DFT results

tetragonal Ca2Ni4ZnAs3 in P-4m2, #115; r2SCAN meta-GGA; Fermi-level density of states: 0.56 per eV per atom
orthorhombic Cr2B3 in Cmcm, #63; r2SCAN meta-GGA; Fermi-level density of states: 0.44 per eV per atom
tetragonal Pt3AgGa2 in P4/mmm, #123; r2SCAN meta-GGA; Fermi-level density of states: 0.32 per eV per atom
monoclinic Ca3RhCu3 in C2/m, #12; r2SCAN meta-GGA; Fermi-level density of states: 0.39 per eV per atom
rhombohedral CaPd4CuSn2 in R-3m, #166; r2SCAN meta-GGA; Fermi-level density of states: 0.42 per eV per atom
rhombohedral K4Pu3ZrS8 in R-3m, #166; r2SCAN+rVV10; Fermi-level density of states: 0.53 per eV per atom
tetragonal ordered Zr0.2Ti0.8 in I4/m, #87; r2SCAN meta-GGA; Fermi-level density of states: 1.18 per eV per atom
tetragonal Sr2Pt3AuGe4 in P-4m2, #115; r2SCAN meta-GGA; Fermi-level density of states: 0.40 per eV per atom
orthorhombic SrPtGa2Ge in Imm2, #44; r2SCAN meta-GGA; Fermi-level density of states: 0.33 per eV per atom
hexagonal VAlB4 in P6/mmm, #191; r2SCAN meta-GGA; Fermi-level density of states: 0.16 per eV per atom
Zr4GaAl in P4/mcc; r2SCAN meta-GGA; Fermi-level density of states: 0.86 per eV per atom
hexagonal LiAu3Sn4 in P63mc, #186; r2SCAN meta-GGA; Fermi-level density of states: 0.27 per eV per atom